We ran r2SCAN molecular dynamics on one impact of a neutral 25 eV Ar atom on bare (100)-oriented TiN surface (θ = 0°, impact point 0.1 Å from the topmost atom, N, trajectory 0.10 Å from top-level N and 0.10 Å from Ti lying 2.2 Å beneath the top, T = 0 K) (remark: one trajectory, not a mean) and found that its final KE of the retained atoms (t = 238 fs) is 6.02 eV, its change in potential energy ΔU at the end of the trajectory, t = 238 fs is 9.63 eV and its time-integrated power lost through damping to the surrounding solid at the end of the 238 fs trajectory is 4.96 eV.

When one impact of a neutral 50 eV Ar atom on Si(111) surface terminated by one H per top-layer Si, after replacement of 7.8 per nm² of the H by Cl (normal incidence, impact parameter 1.72 Å to Cl (2.1 Å above the top) and 1.72 Å to Si (at the top), slab at 0 K) is calculated with r2SCAN molecular dynamics (remark: the slab is thin for this impact; one trajectory, not a mean), the final KE of the retained atoms (t = 633 fs) is 8.11 eV, the change in potential energy ΔU at the end of the trajectory, t = 633 fs is 17.96 eV and the time-integrated power lost through damping to the surrounding solid at the end of the 633 fs trajectory is 23.45 eV.

We ran r2SCAN molecular dynamics on one impact of a neutral 25 eV Ar atom on bare a-Al<sub>2</sub>O<sub>3</sub> surface (θ = 0°, impact point 0.1 Å from the topmost atom, O, trajectory 0.10 Å from top-level O and 1.49 Å from Al lying 0.5 Å beneath the top, T = 0 K) (remark: the total energy wasn't well conserved; one trajectory, not a mean; a learned potential made the glass) and found that its final KE of the retained atoms (t = 372 fs) is 6.47 eV, its change in potential energy ΔU at the end of the trajectory, t = 372 fs is 6.87 eV and its time-integrated power lost through damping to the surrounding solid at the end of the 372 fs trajectory is 11.56 eV.